the Mn-Rh-Ir compound MnRh$_2$Ir in P4/mmm was studied in DFT (r2SCAN), where its L* (CIELAB colour) equals 87, its CIELAB a* equals 2, its CIELAB b* (+ yellow, − blue) equals 1 and its CIELAB chroma equals 2.
the Mg-Ti-Pd compound Mg$_3$TiPd$_2$ in Fd-3m was studied in DFT (r2SCAN), where its L* (CIELAB colour) equals 83, its CIELAB a* equals -3, its CIELAB b* (+ yellow, − blue) equals -2 and its CIELAB chroma equals 4.
the Sr-Au-In compound SrAu$_2$In$_2$ in I4/mmm was studied in DFT (r2SCAN), where its L* (CIELAB colour) equals 86, its CIELAB a* equals -3, its CIELAB b* (+ yellow, − blue) equals 14 and its CIELAB chroma equals 14.
Within r2SCAN+rVV10, Sb$_3$As in Pmm2 is found to have a L* (CIELAB colour) of 89, a CIELAB a* of -2, a CIELAB b* (+ yellow, − blue) of -1 and a CIELAB chroma of 2.
Within r2SCAN+rVV10, Th6As2P3S in C2/m is found to have a L* (CIELAB colour) of 53, a CIELAB a* of 17, a CIELAB b* (+ yellow, − blue) of -4 and a CIELAB chroma of 17.
Within DFT (r2SCAN), the plutonium carbide Pu$_2$C$_3$ in I-43d is found to have a L* (CIELAB colour) of 72, a CIELAB a* of 3, a CIELAB b* (+ yellow, − blue) of 6 and a CIELAB chroma of 7.
Within DFT (r2SCAN), Sc6RhAu5 in Cmmm is found to have a L* (CIELAB colour) of 64, a CIELAB a* of 19, a CIELAB b* (+ yellow, − blue) of 8 and a CIELAB chroma of 20.
Within DFT (r2SCAN), the Y-Ir-Sn compound Y$_2$Ir$_2$Sn in Immm is found to have a L* (CIELAB colour) of 71, a CIELAB a* of 3, a CIELAB b* (+ yellow, − blue) of -1 and a CIELAB chroma of 3.
the La-Sc-Pd compound LaScPd$_2$ in P4/mmm was studied in DFT (r2SCAN), where its L* (CIELAB colour) equals 77, its CIELAB a* equals 1, its CIELAB b* (+ yellow, − blue) equals 5 and its CIELAB chroma equals 5.
the strontium lanthanum phosphide SrLa$_5$P$_6$ in C2/m was studied in r2SCAN+rVV10, where its L* (CIELAB colour) equals 59, its CIELAB a* equals 0.00, its CIELAB b* (+ yellow, − blue) equals 1 and its CIELAB chroma equals 2.
Within DFT (r2SCAN), HfRu2Al10 in Cmcm is found to have a L* (CIELAB colour) of 79, a CIELAB a* of 1, a CIELAB b* (+ yellow, − blue) of 1 and a CIELAB chroma of 1.
the Sr-Mg-Cd compound Sr$_2$Mg$_3$Cd in R-3m was studied in DFT (r2SCAN), where its L* (CIELAB colour) equals 89, its CIELAB a* equals -3, its CIELAB b* (+ yellow, − blue) equals 18 and its CIELAB chroma equals 18.